Calculated properties

Task: estimate the HSE12s result for a neutral Zn antisite on the Ge site (3-fold site) in CaZnGe in P31m (27 atoms/cell).
Answer: DOS near E<sub>F</sub> (about ±0.4 eV) 0.174 states/eV per atom

Task: estimate the r²SCAN+rVV10 result for parkerite-type Ni<sub>3</sub>Bi<sub>2</sub>Se<sub>2</sub>.
Answer: DOS near E<sub>F</sub> (about ±0.4 eV) 0.330 states/eV per atom

Task: estimate the DFT-PBEsol result for Zn substituting for Cu (next to 6 Ag and 6 Cu) in CoAg3Cu4 in R3m (25% Zn).
Answer: DOS near E<sub>F</sub> (about ±0.4 eV) 0.509 states/eV per atom, spin polarisation of the electronic states near the Fermi level -42.37 %, M<sub>tot</sub> per cell 1.606 μB and largest local magnetic moment (spin contribution) 1.670 μB

Task: estimate the r²SCAN+rVV10 result for substitutional Ag on the Ni site in Ti<sub>2</sub>Pt<sub>2</sub>NiCuAl<sub>2</sub> in P-4m2 (substitution level 1/4).
Answer: DOS near E<sub>F</sub> (about ±0.4 eV) 0.533 states/eV per atom